We ran r²SCAN on a regular Zr-O bond near the o-Hf₀.₅Zr₀.₅O₂(100)/a-SiO₂ interface (0.6 Å into the orthorhombic Hf0.5Zr0.5O2 from interface 1, total charge 0, reaction: Zr-O + H2O → Zr-OH + H-O) (remark: one path at one site in one model; not checked against measurements) and found that its reaction energy, ΔE is -0.37 eV.
We ran r²SCAN on Ge on Al's site at the threading edge (a-type) dislocation in AlN [P63mc] (Burgers vector 1/3⟨11-20⟩, line along [0001], glide plane (1-100), core structure: 4 ring, one defect per 10.0 Å of line) and found that its d_min(Ge–X) in bulk, X = any neighboring atom, charge state +1 is 1.87 Å and its Löwdin atomic charge on Ge in the bulk (q = +1) is 1.27 e.
We ran r²SCAN on the Mn_{Ga}-Si_{Ga} associate in gallium mononitride (defect charge +1, Cs point symmetry) and found that its ⟨d(Si–N)⟩ over 4 N neighbors of the defect Si is 1.775 Å and its total spin moment m_spin is 4 μB.
When a free-standing 0.92 nm diameter [100] nanowire of tetragonal Ru₂Al₃ [I4/mmm] (wire stoichiometry Al₉Ru₆, 15 atoms in the 1D unit cell) is calculated with r²SCAN, the fractional coordination loss 1 − ⟨Z⟩/Z_bulk of the ideal cut (neighbors within 3.18 Å) is 28 % and the share of atoms with fewer nearest neighbours than in the bulk (ideal cut) is 80 %.
We ran harmonic transition-state theory on optB88-vdW//rev-vdW-DF2 on *CH₃OH → *CH₃O + *H on NiAl(100) (Al-terminated) (remark: the same calculation in rev-vdW-DF2 missed its lab check on barriers) and found that its log10 of the rate constant of the forward reaction in s⁻¹ at 200 °C is 12.2, its log10 of the rate constant of the forward reaction in s⁻¹ at 300 °C is 12.4, its log10 of the rate constant of the forward reaction in s⁻¹ at 400 °C is 12.5, its log10 of the reverse rate constant in s⁻¹ at 300 °C, per site at unit coverages is -2.6 and its log₁₀ of the surface reaction probability per collision from the gas phase at 300 °C is 0.0.
When interstitial B at the C core of the basal 30° Shockley partial in hexagonal carborundum [P6₃mc] (4H polytype, Burgers vector 1/3⟨1-100⟩, line along ⟨11-20⟩, glide plane (0001), core structure: glide set, with its core atoms paired along the line, one defect per 12.3 Å of line) is calculated with r²SCAN (remark: this method missed its lab check in Si), the binding energy to the dislocation (positive = attractive) at a Fermi level 0.44 eV above the VBM is 4.44 eV and the binding energy to the dislocation (positive = attractive) at a Fermi level 1.85 eV above the VBM is 5.61 eV.
We ran r²SCAN on As on O's site in wurtzite ZnO [P63mc] (net spin 0 μB at charge +3 and 1 μB at charge +2) (remark: it has rearranged away from the named sites; the same atoms are lower as another defect; a lower electronic state was found; one charge is never the lowest (negative U); one vibration describes it poorly; such barriers missed their lab check, and real ones can be far lower) and found that its classical barrier to hole trapping by the defect in charge state +2, from configuration-coordinate curves is 0.90 eV.
When the aqueous reaction H3PO4 + Sn(OH)(OSnOH) → P(O)(OH)2(OSnOH) + Sn(OH)2 (undissociated molecules at 1 mol/L in pure water, no explicit solvent) is calculated with PBE0-D3(BJ)/SMD//B3LYP-D4 (remark: checked against only a few measurements), the reaction Gibbs energy Δ_rG at 25 °C is -47.8 kJ/mol.